DFT results

At the LDA level, vacancy-compensated Mg-doped HfO2 (monoclinic, P21/c) with 3.12% Mg on cation sites and 1.56% vacancies on O sites (Hf31MgO63 SQS supercell, one configuration, matched to the polar phase's (001) plane at +2% biaxial strain, own lowest-energy orientation) (remark: not checked against measurements) shows a shortest edge of the pseudocubic cell of 5.073 Å, a middle edge of the pseudocubic cell of 5.075 Å and a longest edge of the pseudocubic cell of 5.277 Å.

At the LDA level, layer-ordered wurtzite AlN with all dopants in every second basal plane (Mg on 25% and Hf on 25% of all cation sites) (no applied stress or strain, modeled with an Al24Mg12Hf12N48 cell) (remark: not checked against measurements) shows a lattice constant a of 3.273 Å and a lattice constant c of 5.082 Å.

According to rev-vdW-DF2//r²SCAN+rVV10, the reaction C3H10NSi* + H2 → C3H11NSi + H* at a full inhibitor layer of hexamethyldisilazane (bound by SiMe3(NHSiMe3) → SiC3H10N* + SiC3H9*; 1.3 per nm²) on bare Mo(110) (1.54 nm² cell) (remark: r2SCAN+rVV10 missed its lab check on layers' densities and losses) has a reaction energy (from the separated reactants to the adsorbed products) of -0.35 eV, a reaction energy (from the separated reactants to the separated products) of 0.81 eV and a desorption energy of the gaseous product of 1.16 eV.

At the PBE0-D3(BJ)//ωB97X-D3(BJ) level, the gas-phase dissociative ionization e⁻ + TeCl(NCO) → Te(NCO)⁺ + Cl + 2 e⁻ (remark: not checked against measurements) shows a thermochemical threshold energy at 0 K of 11.24 eV.